Simulation summary

1. Au (111) on TaN-terminated Ta2N (−12−11): r²SCAN+rVV10 work of separation W_sep 3.07 J/m2, contact angle 0 deg, interfacial spacing d 2.23 Å
2. single-layer MoSSe (Se side down) supported on Mo (100): r²SCAN+rVV10 with HSE06 band edges (remark: the sheet didn't stay whole; this method failed a lab check: a barrier's change between two contacts, against spectra) barrier height Φ_Bn 0.912 eV, barrier height Φ_Bp 1.04 eV
3. Pm-3m RuAl(110) on F-43m InP(110): r²SCAN+rVV10 (remark: this method failed a lab check: work of separation) work of separation W_sep 2.54 J/m2
4. monolayer ZrS2 on Mo(100): r²SCAN+rVV10 (remark: the sheet didn't stay whole) unrelaxed work of separation W_sep 3.15 J/m2, height of the monolayer above the substrate surface 1.50 Å, contact work function 3.92 eV, sheet-induced vacuum level shift 1.39 eV
5. Cu (111) on top of ZnCN2 (110): r²SCAN+rVV10 (remark: this method failed a lab check: work of separation) work of separation W_sep 0.868 J/m2
6. Tc3Ru/HfO2 interface: r2SCAN (remark: a learned potential made the glass) work function of the separated electrode 4.27 eV, unrelaxed work of separation 2.52 J/m2
7. CrO2 (110) on top of TiN (100): r²SCAN+rVV10 work of separation W_sep 2.99 J/m2, minimum interfacial distance 1.76 Å, ΔΦ (CrO2 relative to TiN) 3.19 eV
8. 1L-LaOI/1L-MoTeSe: r²SCAN+rVV10 binding energy between the layers 13.0 meV Å⁻², vdW gap width 3.65 Å, interface dipole barrier -0.122 eV